clean (110) surface of RuAl, surface Ru atom (bonded to 6 Al and 4 Ru, and to Al of the adsorbate; level with the adsorbate-free surface's top heavy atom) beside reacted AlMeCl2 (split into CH3AlCl (on Ru) and Cl (on Al and Ru)), adsorbed at an areal density of 1.00/nm² | RPBE ΔSCF on r2SCAN+rVV10 geometries (remark: its lab check passed, but had no case like this; its calibration, in a metal, may not carry over; other products may be lower) | core-level Ru 3d5/2 binding energy (from the Fermi level, calibrated to one measured line) 278.71 eV
pristine Ru(0001), surface Ru atom (bonded to 9 Ru, and to I of the adsorbate; level with the adsorbate-free surface's top heavy atom; one of 3 alike) beside intact adsorbed EtI, adsorbed at an areal density of 0.99/nm² | r2SCAN ΔSCF on r2SCAN+rVV10 geometries (remark: its lab check passed, but had no case like this; at best metastable, as a reacted form is lower) | core-level Ru 3d5/2 binding energy (from the Fermi level, calibrated to one measured line) 279.68 eV | core-level Ru 3d5/2 binding-energy shift (relative to the substrate's own line) -0.31 eV | initial-state part of the Ru 3d5/2 shift (relative to the substrate's own line) -0.28 eV | final-state (screening) part of the Ru 3d5/2 shift (relative to the substrate's own line) -0.03 eV